{"formula": "Sr3V2O8", "sg": "R-3m", "case": "niobium replacing strontium (10-fold site), substitution level 1/6", "xc": "r²SCAN", "net μ_spin per cell [μB]": 3, "highest spin magnetic moment among all atomic sites [μB]": 1.290}
{"formula": "FeBi2O6", "sg": "P42/mnm", "case": "Si substituting for Bi, 1 in 8", "xc": "PBEsol", "near-Fermi-level density of states (DOS, window half-width ≈ 0.4 eV) [states/eV per atom]": 0.311, "spin polarization ratio near the Fermi energy [%]": -4.92, "net μ_spin per cell [μB]": 9.703, "highest spin magnetic moment among all atomic sites [μB]": 2.725}
{"formula": "CaOF", "sg": "C2/m", "xc": "r²SCAN+D4", "calculated largest energy gap near the Fermi level [eV]": 4.249, "calculated energy gap between occupied and unoccupied states [eV]": 4.249}
{"formula": "ScHf2Zr4", "sg": "R-3m", "case": "(10-11) facet, 8.2 Å thick film", "xc": "r²SCAN", "specific surface energy [J/m^2]": 1.77}